Calculated properties

With r²SCAN, we obtain for V<sub>La</sub>-Si<sub>La</sub> in hexagonal lanthana (charge -2, C1 but nearly Cs symmetry, atom: the defect's Si, with 4 O as neighbours) a largest principal self-force constant with all other atoms frozen of 44.6 eV/Å², an on-site IFC (intermediate axis, other atoms fixed) of 39.2 eV/Å² and a lowest eigenvalue of the single-atom Hessian (all other atoms frozen) of 35.3 eV/Å².
Calculations on an O atom (neighbours Ga at 1.82 Å (which has 4 O), Zn at 1.93 Å (4 O), In at 2.04 Å (5 O)) in amorphous 1:1:2 indium-gallium-zinc oxide (undefected host, quenched structure no. 5, broadening width 1 eV, energies corrected to reproduce the experimental peak in ZnO) with LAK with a full core hole on r²SCAN geometries (remark: such values missed their lab check; a learned potential made the glass) yield an O K-edge absorption threshold (taken at a cross-section of 0.25 Mb) of 531.91 eV, a centre of gravity of the oxygen K-edge X-ray absorption spectrum over 528–548 eV of 538.75 eV, a X-ray absorption peak energy E<sub>p</sub> (O K edge, 1st of 3 peaks) of 533.9 eV, an O K-edge absorption peak energy (2nd of 3 peaks) of 536.8 eV and a photon energy at the 3rd of 3 O K-edge absorption maxima of 540.7 eV.
Calculations on the aqueous oxidation of the Ge-Si bond of Ge(OH)3-SiH3 (a cluster model of SiGe) by H2O2 with NH3 (3 further explicit waters, etchant at 1 mol/L, its parts already together, multistep oxidation) with PBE0-D3(BJ)/SMD//B3LYP-D4 (remark: this method missed its lab check; the change with temperature is unreliable; ωB97M-V's barriers for Ge and SiGe are far above those from measured etch rates) yield a common logarithm of the transition-state theory (TST) rate per bond per second with 1 molar pre-associated etchant at 80 °C of 4.9.
With DLPNO-CCSD(T)/CBS//B3LYP-D4 plus ωB97M-V/SMD solvation with no outer waters and a literature proton hydration energy, we obtain for the acid dissociation C<sub>4</sub>H<sub>5</sub>O<sub>5</sub>⁻ ⇌ C<sub>4</sub>H<sub>4</sub>O<sub>5</sub>²⁻ + H⁺ in aqueous solution (ligand, in any protonation state: L-malate) (remark: the same calculation in ωB97M-V/SMD missed its lab check; the method's mean absolute error on like measurements is 3.2 log units) a pK_a at 25 °C of 9.0.
With rev-vdW-DF2 on r²SCAN+rVV10 geometries, we obtain for the reaction Si-O + HBr → Si-Br + H-O of one molecule with one Si-O bond in borophosphosilicate glass with three B and two P to 14 Si (modelled as Si28B6P4O75) (at one 1.62 Å bond picked for a low transition state, with the attacked Si bonded to 4 O, and the leaving O to 2 Si at an angle of 137° to the bond) (remark: the same calculation in r2SCAN+rVV10 missed its lab check on reaction energies; the glass is a bond-switching model) a ΔE<sub>r</sub> with respect to the isolated gas molecule and the empty glass host (exothermic if < 0) of 0.74 eV.
With harmonic transition-state theory on RPBE//rev-vdW-DF2, we obtain for the dissociation of adsorbed CH<sub>3</sub>CH<sub>2</sub>OH into adsorbed CH<sub>3</sub>CH<sub>2</sub>O and H on CH<sub>2</sub>CHCH<sub>2</sub>-precovered Rh(111) (3.0 CH<sub>2</sub>CHCH<sub>2</sub> per nm²) (in-plane cell area 1.01 nm²) (remark: the reactant is unbound in this method, so this means little) a log₁₀ of the forward rate constant k<sub>f</sub> (s⁻¹) at 200 °C of 3.3, a log₁₀ of the forward rate constant k<sub>f</sub> (s⁻¹) at 300 °C of 4.8 and a log₁₀ of the forward rate constant k<sub>f</sub> (s⁻¹) at 400 °C of 5.9.
With DD-RSH-CAM, we obtain for a Cu<sub>Mg</sub> center in tetragonal ZnMgSe<sub>2</sub> in P-4m2, no. 115 (chemically ordered alloy) a Cu–Se nearest-neighbour bond length for charge +2 of 2.35 Å, a distance of the Cu atom from the lattice site, charge +2 of 0.55 Å, a Cu–Se nearest-neighbour bond length for charge 0 of 2.45 Å, a distance of the Cu atom from the lattice site, charge 0 of 0.02 Å, a Cu–Se nearest-neighbour bond length for charge -1 of 2.47 Å and a distance of the Cu atom from the lattice site, charge -1 of 0.01 Å.
Calculations on an ordered monolayer of the phosphonic acid C12H27O3P (R-PO(OH)2 → RPO3H* + H*, R = dodecyl, H* on a surface anion) on bare tetragonal SrTiO3(001), TiO2-ended with optB88-vdW on rev-vdW-DF2 geometries (remark: this kind of calculation missed its lab check; at one density or more, a proton has passed between the heads, so the equation gives their average form) yield a grafting density giving the lowest per-molecule energy (of 2.2, 3.3 and 4.95) of 3.30 molecules/nm².
With r²SCAN with a full core hole, we obtain for an O atom (of a hydroxyl; neighbours Zn at 1.94 Å (which has 4 O), In at 2.07 Å (6 O); H at 1.001 Å; 1.0 Å from the defect) at interstitial H (charge +1; as a hydroxyl; nearest metals Zn at 2.4 Å, Zn at 2.5 Å, In at 2.6 Å, In at 2.9 Å and Zn at 2.9 Å) in amorphous oxide of In and Zn in the atomic ratio 1:3 (remark: such values missed their lab check; a learned potential made the glass; includes a lasting rearrangement of the glass) a defect-induced shift of the same atom's O K-edge onset of 1.85 eV and an O K-edge NEXAFS centroid shift referenced to the same atom without the defect of 1.01 eV.
Calculations on the reaction Hf-O + NH3 → Hf-NH2 + H-O of one molecule with one Hf-O bond in glassy Hf<sub>2</sub>Si<sub>2</sub>O<sub>5</sub>N<sub>2</sub> (for one 1.96 Å Hf–O bond selected for low product energy, attacked Hf coordinated by 6 O, leaving O by 2 Hf, Hf–O–Hf angle 147°) with PBE0-D3(BJ) on r²SCAN+rVV10 geometries (remark: a learned potential made the glass; the attacked bond doesn't fully break) yield a computed gamma-point energy gap of the simulation cell at the TS geometry of 4.92 eV and a computed HOMO–LUMO gap of the product cell at Γ of 5.04 eV.
Calculations on a surface O atom (bonded to 2 Ti, and to Cl of the adsorbate; 0.9 Å below the adsorbate-free surface's top heavy atom) beside intact adsorbed ClF3 on TiO<sub>2</sub>(001) (anatase, hydroxylated, terminal OH at 4.7 nm⁻²) (adsorbed at an areal density of 0.78/nm²) with r²SCAN+rVV10 (remark: the real surface's full reconstruction is left out; partly dissociated, with a bond stretched by over 18%) yield a shortest O-Ti bond distance of 1.96 Å, a d<sub>max</sub>(O–Ti) of 2.16 Å and an O–Cl bond length to the adsorbate of 1.77 Å.
With HSE, we obtain for Ta<sub>Hf</sub>-Sc<sub>Hf</sub> in monoclinic hafnia in P2<sub>1</sub>/c, no. 14 (global-minimum configuration found for each charge state) (remark: not checked against measurements) a hydrostatic strain-induced shift in formation energy for charge state q = 0 at ΔV/V = -1.5% of -75 meV, a hydrostatic strain-induced shift in formation energy for charge state q = 0 at ΔV/V = +1.5% of 73 meV, a formation enthalpy change of the defect in charge state 0 with -2% equibiaxial strain in the (001) plane of -158 meV, a formation enthalpy change of the defect in charge state 0 with +2% equibiaxial strain in the (001) plane of 118 meV, a formation energy change ΔE<sub>form</sub> of the defect in charge state 0 (uniaxial stress ∥ [100], -1% strain) of -20 meV and a formation energy change ΔE<sub>form</sub> of the defect in charge state 0 (uniaxial stress ∥ [100], +1% strain) of 20 meV.
Calculations on gaseous Co(vtms)(CO)(NO) (name: carbonyl(nitrosyl)(vinyltrimethylsilane)cobalt) with ωB97X-D3(BJ) yield a stockholder (Hirshfeld) charge on Co of 0.09 e, a Hirshfeld charge on the vinyltrimethylsilane ligand of 0.02 e, a Hirshfeld charge of the carbonyl ligand of 0.02 e and a Hirshfeld charge on the nitrosyl ligand of -0.14 e.
Calculations on Bi diffusion by exchange with a vacancy in hexagonal tungsten carbide (WC) in P-6m2, no. 187 (substitutional on the C site, paired with V_C) with r²SCAN (remark: not checked against measurements) yield an E<sub>b</sub>(solute–vacancy), with E<sub>b</sub> > 0 for attraction of 0.36 eV.
With rev-vdW-DF2, we obtain for CH<sub>3</sub>C(C)NH adsorbed on the Pt(111) surface a net Bader charge of the adsorbate of -0.11 e, a ΔWF on adsorption, 1.29 nm² per adsorbate of -1.11 eV and a highest-frequency harmonic mode of the adsorbate of 3413 cm^-1.
With HSE06-D3(BJ) on r²SCAN+rVV10 geometries, we obtain for a bilayer of α-In2Se3-type Al2Te3 (fourfold side down) midway between AbBcA BaAcB and AbBcA CbBaC stacking (atomic planes listed from the bottom, A/B/C for anions and a/b/c for cations) (remark: not checked against measurements; rough, as the gap is nearly or fully closed) an out-of-plane potential difference (top minus bottom, in vacuum) of -2828.1 mV.
With LAK on r²SCAN geometries, we obtain for an O atom (bonded to 3 Ga at 1.84 to 1.97 Å) in amorphous oxide of Ga and Zn in the atomic ratio 5:1 (defect-free, melt-quenched sample 7) (remark: such values missed their lab check; a learned potential made the glass) a NQCC C_Q for ¹⁷O of 5.58 MHz.
With LAK on r²SCAN geometries, we obtain for an In atom (with a share of the trapped electrons; neighbours O at 2.11, 2.22, 2.35, 2.45 and 2.49 Å; nearest metal In at 2.74 Å; 5.95 Å from the defect) at interstitial H (charge -1; as a hydroxyl; nearest metals Ga at 2.3 Å, Zn at 2.5 Å, Zn at 3.0 Å, In at 3.2 Å and Zn at 3.4 Å) in amorphous 1:3:2 indium-gallium-zinc oxide (remark: such values missed their lab check, which had only other elements; a learned potential made the glass; metals trap two of the electrons, and in HSE06 such forms are almost never as stable as charge +1) a ¹¹⁵In quadrupolar coupling constant C_Q of -432 MHz and a η (EFG) of 0.73.
Calculations on Zr<sub>Si</sub>-N<sub>O</sub> in α-quartz silicon dioxide in P3<sub>2</sub>21, no. 154 (charge +2, spin 1/2, about C1 symmetry, nucleus: Zr with 6 O at 1.87 to 2.89 Å and 1 N at 2.17 Å, part of the defect, 2.17 Å from the atom with the most spin) with DD-PBE0 on HSE06 geometries (remark: the isotropic part is numerically unsure by about 3 MHz; the isotropic part lacks core polarization) yield a ⁹¹Zr Fermi contact term A<sub>iso</sub> of 18.8 MHz.
With HSE, we obtain for Co on Mo's site beside O on S's site in free-standing monolayer 2H-MoS<sub>2</sub> (remark: such values missed their lab check) an E(1+/0) - E<sub>VBM</sub> of 0.23 eV, an E<sub>CBM</sub> - E(1+/0) of 2.00 eV, an ε(+1/0) − E<sub>vac</sub> of -6.15 eV, an E(0/1-) - E<sub>VBM</sub> of 1.36 eV, an E<sub>CBM</sub> - E(0/1-) of 0.87 eV and an ε(0/-1) − E<sub>vac</sub> of -5.02 eV.
With DLPNO-CCSD(T)/CBS//B3LYP-D4 plus ωB97M-V/SMD solvation, we obtain for the aqueous cleavage of the Si-Cl bond of Si(SiH3)3-Cl (a cluster model of silicon after a halogen's etch) by acid hydrolysis with H3O⁺ (no further explicit waters, etchant at 1 mol/L, direct path with no adduct) (remark: this method missed its lab check; the change with temperature is unreliable; with so few waters the barrier may be far off) a base-10 logarithm of the per-bond Eyring rate in s⁻¹ at 80 °C and an etchant concentration of 1 mol L⁻¹ of -18.0 and a base-10 logarithm of the per-bond Eyring rate in s⁻¹ at 160 °C and an etchant concentration of 1 mol L⁻¹ of -13.3.
Calculations on a free-standing (101)-oriented anatase TiO<sub>2</sub> film (I41/amd, 6 cation layers thick) (2×1 cell, bare, 1 Si_Ti per 39 Å² cell, dopants in the middle layers) with r²SCAN on r²SCAN+rVV10 geometries (remark: not checked against measurements) yield a solution energy (taking up α-cristobalite and giving off rutile TiO2) of 1.042 eV per Si and an absolute value of the change in the vacuum potential jump on dopant incorporation of 0.03 eV.
With r²SCAN+rVV10, we obtain for the reaction PH3(g) → PH2* + H* (dissociative adsorption; PH2 goes to the In atom and H to the Sb atom) at two bonded surface atoms (bare In and bare Sb) on bare InSb(110) surface (A = 1.80 nm² per surface cell) a Bader charge of the reacting Sb atom at the transition state of -0.37 e, a Bader charge of the reacting In atom at the transition state of 0.58 e, a Bader charge of the reacting P atom at the transition state of 0.78 e and a Bader charge of the reacting H atom at the transition state of -0.08 e.
Calculations on a Mn<sub>Hf</sub> center in hafnon (hafnium orthosilicate) (charge +1, spin 2, about Cs symmetry, nucleus: Si with 4 O at 1.59 to 1.64 Å, 2.64 Å from the atom with the most spin) with PBEsol on HSE06 geometries (remark: the ground state is unsure) yield a N↑ − N↓ in the atom's Voronoi cell of 0.004 electrons.
Calculations on NH<sub>3</sub>/Mo(110) with 2.3 acac nm⁻² preadsorbed (1.75 nm² cell, acac: acetylacetonate) with r²SCAN+rVV10//rev-vdW-DF2 (remark: the same calculation in rev-vdW-DF2 missed its lab check on clean surfaces; the layer has a lower arrangement that the search missed) yield a chemisorption or physisorption energy (negative if bound) of -1.05 eV.
Calculations on one H2 molecule in glassy Sc<sub>2</sub>O<sub>3</sub> (most stable location in one simulation box, center-to-nearest-atom distance in undisturbed glass: 2.07 Å, shortest contact: H···O 1.84 Å) with r²SCAN+rVV10 (remark: not checked against measurements; a learned potential made the glass; for the intact gas, which may also react with the glass) yield an energy of solution from the gas phase (negative if energetically favourable) of 0.48 eV and a solution-energy zero-point correction ΔE<sub>ZPE</sub> of 0.22 eV.
Calculations on the aqueous equilibrium [Ti(C2H4NO2)2(OH)2] ⇌ [TiO(C2H4NO2)2(OH)]⁻ + H⁺ (ligand, in any protonation state: glycinate) with r²SCAN-D4/SMD//B3LYP-D4 with 12 explicit outer waters (remark: the same calculation in ωB97M-V/SMD missed its lab check; the method's mean absolute error on like measurements is 2.6 log units) yield a pK_a at 25 °C of 3.0.
Calculations on amorphous SiOₓ (x = 1.5) containing one interstitial Ni atom (total charge -1, E<sub>F</sub> halfway between the band edges, sample mean over cells with the metal at each cell's lowest-energy site) with PBEsol on r²SCAN geometries (remark: not checked against measurements; the glass is a bond-switching model) yield a solution energy referenced to bulk Ni of 2.24 eV and a dissolution energy with respect to a free Ni atom of -3.22 eV.
With r²SCAN on HSE06 geometries, we obtain for Ga<sub>Si</sub>-C<sub>Si</sub> in 4H-silicon carbide (4H polytype, charge 0, spin 1/2, on the hexagonal site of Si and the quasi-cubic site of Si, about Cs symmetry, nucleus: C with 4 C at 1.59 to 1.68 Å, part of the defect, 1.59 Å from the atom with the most spin) a N↑ − N↓ in the atom's Voronoi cell of -0.005 electrons.
Calculations on an O atom (in a molecule with no bond to the surface; bonded to H and C; accepting an H bond from N, donating an H bond to N) of intact adsorbed EtCOOH on (0001) surface of β-Si<sub>3</sub>N<sub>4</sub> with NH<sub>2</sub> and NH coverages of 6.0 and 6.0 nm⁻² (adsorbed at an areal density of 0.67/nm²) with r²SCAN ΔSCF on r²SCAN+rVV10 geometries (remark: not checked against measurements) yield a core-level O 1s binding-energy shift (relative to O bonded to H and C in gaseous EtCOOH) of -3.31 eV, an initial-state part of the O 1s shift (relative to O bonded to H and C in gaseous EtCOOH) of -1.66 eV and a final-state (screening) part of the O 1s shift (relative to O bonded to H and C in gaseous EtCOOH) of -1.65 eV.
With HSE06 (relaxed in HSE06) + transition-state theory with r²SCAN prefactors, we obtain for hydrogen interstitial (H_i) in amorphous Ga-Zn oxide with Ga:Zn = 2:1 (168-atom model no. 8) (remark: a learned potential made the glass; the activation energy is too high, to judge by measurements) an Arrhenius pre-exponential of the diffusivity as log10(D<sub>0</sub> in cm²/s), q = +1, T = 100–400 °C of -1.2.
With r²SCAN, we obtain for an In atom (bonded to 6 O; 3.95 Å from the defect) at interstitial H (charge -1; as a hydroxyl; nearest metals Ga at 2.3 Å, In at 2.6 Å, In at 2.8 Å, In at 2.8 Å and Ga at 3.0 Å) in amorphous In-Ga-Zn oxide (In:Ga:Zn = 3:1:2) (remark: such values missed their lab check, which had only other elements; a learned potential made the glass; it may ionize in a larger cell; metals trap two of the electrons, and in HSE06 such forms are almost never as stable as charge +1) a ¹¹⁵In quadrupolar coupling constant C_Q of -88 MHz and a η (EFG) of 0.50.